First-principles data

TASK on r2SCAN geometries gives AlAs (F-43m) with Te on 3.12% of the As sites (6.8×10²⁰ cm⁻³) (periodic array of neutral dopants, at the undoped r2SCAN lattice, no spin-orbit coupling) (remark: the same calculation in HSE06 missed its lab check) a Fermi level position above the VBM of 2.740 eV, a m*_opt (electrons) of 0.379 m0 and an unscreened free-carrier plasma energy of 1.58 eV.
HSE06 on r2SCAN geometries predicts that tin-doped Ga2O3 in the α (R-3c) phase (Sn on 3.12% of Ga sites, 1.3×10²¹ Sn atoms per cm³) (periodic array of neutral dopants, at the undoped r2SCAN lattice, no spin-orbit coupling) (remark: this method missed its lab check) has a Fermi level position above the VBM of 5.717 eV, a m*_opt (electrons) of 0.418 m0 and an unscreened free-carrier plasma energy of 2.07 eV.